First-principles data

Crystal  Symmetry  Method  V/N [Å3/atom]
TcP3  Pnma, No. 62  r2SCAN  15.4